DFT results

At the r²SCAN level, PbPtTiO6 (P-31c) shows a shortest Ti–O distance of 1.96 Å, a shortest Pt–O distance of 2.00 Å and a shortest Pb–O distance of 2.21 Å.

At the r2SCAN+rVV10 level, Mn3RhTe8 (R-3m) shows a shortest Rh–Te distance of 2.66 Å and a shortest Mn–Te distance of 2.69 Å.

At the r²SCAN level, monoclinic LaAlGe2O7 (#14) shows a shortest Ge–O distance of 1.71 Å, a shortest Al–O distance of 1.79 Å and a shortest La–O distance of 2.39 Å.

According to r²SCAN, Sr2IrB10 (Pbam) has a B–B nearest-neighbor distance of 1.71 Å, a shortest Ir–B distance of 2.23 Å and a shortest Sr–B distance of 2.98 Å.